DFT results

surface reaction RhCl(PF3)2_ads → Rh(PF3)2_ads + Cl_ads on Rh(111) with 10.2 × 10¹⁴ cm⁻² of preadsorbed Si, 1.57 nm² cell; harmonic transition-state theory on r2SCAN+rVV10//rev-vdW-DF2 (remark: the same calculation in rev-vdW-DF2 missed its lab check on clean surfaces' barriers; no saddle, as the path falls straight to the products; the slab's lower magnetic state isn't used; may be too fast, as any rise to the separated fragments isn't counted); log10 of the reaction probability per collision from the gas (300 °C): 0.0
dissociation of Al(CH$_3$)$_2$Cl* into Al(CH$_3$)$_2$* and Cl* on the Al-terminated θ-CuAl$_2$(001) surface precovered with 10.9 N atoms/nm², 1.46 nm² of surface per periodic cell; harmonic transition-state theory on rev-vdW-DF2 (remark: this method missed its lab check on clean surfaces' barriers; the surface itself rearranges; may include a further rebuilding of the surface; any barrier to entering the layer is left out); log10 of the reaction probability per collision from the gas (300 °C, if the layer doesn't block it): 0.0
the reaction Ir(EtCp)(cod)* → Ir(EtCp)* + cod* on Ir(111) precovered with 7.4 O per nm², 1.61 nm² cell, cod: 1,5-cyclooctadiene; harmonic transition-state theory on r2SCAN+rVV10//rev-vdW-DF2 (remark: the same calculation in rev-vdW-DF2 missed its lab check on clean surfaces' barriers; DFT didn't follow the whole path; may be too fast, as any rise to the separated fragments isn't counted); log10 of the reaction probability per collision from the gas (300 °C, if the layer doesn't block it): -6.6
loss of one Br atom from adsorbed MoO$_2$Br$_2$ to the Mo(110) surface, leaving MoO$_2$Br* and Br*, at a bromine precoverage of 3.6 atoms per nm², 1.12 nm² of surface per periodic cell; harmonic transition-state theory on optB88-vdW//rev-vdW-DF2 (remark: the same calculation in rev-vdW-DF2 missed its lab check on clean surfaces' barriers; the saddle has no imaginary mode on a rigid slab; the layer rearranges into a higher form than its reference, and a lower one may exist; may be too fast, as any rise to the separated fragments isn't counted); log10 of the reaction probability per collision from the gas (300 °C, if the layer doesn't block it): 0.0
elementary step AlH$_2$F* → AlHF* + H* at the Al/Ir-terminated (110) surface of IrAl; harmonic transition-state theory on optB88-vdW//rev-vdW-DF2 (remark: the same calculation in rev-vdW-DF2 missed its lab check on barriers); log10 of the reaction probability per collision from the gas (300 °C): 0.0
reaction Ru(C2H5)Cp(CO)2* → Ru(cyclo[CCHCHCHCH])(C2H5)(CO)2* + H* on Ru(0001) precovered with 10.1 O per nm², 1.59 nm² of surface per periodic cell; harmonic transition-state theory on r2SCAN+rVV10//rev-vdW-DF2 (remark: the same calculation in rev-vdW-DF2 missed its lab check on clean surfaces' barriers; any barrier to entering the layer is left out; may be too fast, as any rise to the separated fragments isn't counted); log10 of the reaction probability per collision from the gas (300 °C, if the layer doesn't block it): -1.9
Al(C$_2$H$_5$)$_3$* → Al(C$_2$H$_5$)$_2$* + C$_2$H$_5$* on the Al/Ni-terminated NiAl(110) surface with 12.8 preadsorbed Al atoms/nm², 0.94 nm² of surface per periodic cell; harmonic transition-state theory on r2SCAN+rVV10//rev-vdW-DF2 (remark: the same calculation in rev-vdW-DF2 missed its lab check on clean surfaces' barriers; no saddle, as the path falls straight to the products; may be too fast, as any rise to the separated fragments isn't counted); log10 of the reaction probability per collision from the gas (300 °C): 0.0
reaction SiH3N(CH3)2* → SiH2N(CH3)2* + H* on Ni-terminated δ-Ni2Si(100) (axes b < a < c) precovered with 1.3 iPr-amd per nm², 1.57 nm² cell, iPr-amd: N,N'-diisopropylacetamidinate; harmonic transition-state theory on optB88-vdW//rev-vdW-DF2 (remark: the same calculation in rev-vdW-DF2 missed its lab check on clean surfaces' barriers; the layer rearranges into a higher form than its reference, and a lower one may exist; may be too fast, as any rise to the separated fragments isn't counted); log10 of the reaction probability per collision from the gas (300 °C, if the layer doesn't block it): 0.0
decomposition of adsorbed TiBr$_4$ to adsorbed TiBr$_3$ and adsorbed Br on silicon-terminated C54 TiSi$_2$(111) with 10.3 preadsorbed chlorine atoms per square nanometer, 1.36 nm² of surface per periodic cell; harmonic transition-state theory on optB88-vdW//rev-vdW-DF2 (remark: the same calculation in rev-vdW-DF2 missed its lab check on clean surfaces' barriers; the layer has a lower arrangement that the search missed; the saddle has no imaginary mode on a rigid slab; the surface itself rearranges; counts from the reactant's rearranged layer; the top may be too high, as its layer is in a higher form than the reactant's; may include a further rebuilding of the surface; may be too fast, as any rise to the separated fragments isn't counted); log10 of the reaction probability per collision from the gas (300 °C, if the layer doesn't block it): -9.0
Cl transfer to the surface (MoOCl$_4$* → MoOCl$_3$* + Cl*) on the Si-terminated (112) slab of tetragonal MoSi$_2$ with a preadsorbed O layer of 12.1 atoms nm⁻², 1.24 nm² of surface per periodic cell; harmonic transition-state theory on rev-vdW-DF2 (remark: this method missed its lab check on clean surfaces' barriers; the layer has a lower arrangement that the search missed; the surface itself rearranges; may include a further rebuilding of the surface; any barrier to entering the layer is left out); log10 of the reaction probability per collision from the gas (300 °C, if the layer doesn't block it): 0.0
Si$_2$H$_6$(ads) → SiH$_3$SiH$_2$(ads) + H(ads) on Si-terminated Mo$_3$Si(110); harmonic transition-state theory on r2SCAN+rVV10//rev-vdW-DF2 (remark: the same calculation in rev-vdW-DF2 missed its lab check on barriers; the barrier may be too low, as DFT didn't follow the whole path); log10 of the reaction probability per collision from the gas (300 °C): 0.0
reaction Si3H8* → SiH3SiHSiH3* + H* on Ru/Si-terminated CsCl-type RuSi(110) precovered with 1.2 dmbd per nm², 1.7 nm² cell, dmbd: 2,3-dimethylbutadiene; harmonic transition-state theory on optB88-vdW//rev-vdW-DF2 (remark: the same calculation in rev-vdW-DF2 missed its lab check on clean surfaces' barriers; the surface itself rearranges); log10 of the reaction probability per collision from the gas (300 °C, if the layer doesn't block it): 0.0
reaction NiCp2* → Ni(Cp)* + (Cp)* on Ni/Si-terminated NiSi(111) precovered with 1.9 (Cp) per nm², 1.54 nm² of surface per periodic cell; harmonic transition-state theory on RPBE//rev-vdW-DF2 (remark: any barrier to entering the layer is left out; DFT didn't follow the whole path; may be too fast, as any rise to the separated fragments isn't counted); log10 of the reaction probability per collision from the gas (300 °C, if the layer doesn't block it): -21.2
C$_2$H$_2$(ads) → 2 CH(ads) on Ti$_5$Si$_3$(0001) with Si/Ti termination; harmonic transition-state theory on r2SCAN+rVV10//rev-vdW-DF2 (remark: the same calculation in rev-vdW-DF2 missed its lab check on barriers; the saddle has no imaginary mode on a rigid slab; run without spin, with rev-vdW-DF2's change with spin added; the program warned about an electronic state; the barrier may be too low, as DFT didn't follow the whole path); log10 of the reaction probability per collision from the gas (300 °C): 0.0
the reaction Al(CH3)2Cl* → Al(CH3)Cl* + CH3* on Al/Co-terminated CoAl(110) precovered with 1.9 (EtCp) per nm², 1.6 nm² cell; harmonic transition-state theory on optB88-vdW//rev-vdW-DF2 (remark: the same calculation in rev-vdW-DF2 missed its lab check on clean surfaces' barriers; may be too fast, as any rise to the separated fragments isn't counted); log10 of the reaction probability per collision from the gas (300 °C, if the layer doesn't block it): 0.0
the reaction CH3C(CH2)CH3* → CH3C(CH2)CH2* + H* on Al-terminated RuAl(100) precovered with 1.9 tmm per nm², 1.07 nm² cell, tmm: trimethylenemethane; harmonic transition-state theory on r2SCAN+rVV10//rev-vdW-DF2 (remark: the same calculation in rev-vdW-DF2 missed its lab check on clean surfaces' barriers; any barrier to entering the layer is left out); log10 of the reaction probability per collision from the gas (300 °C, if the layer doesn't block it): -8.2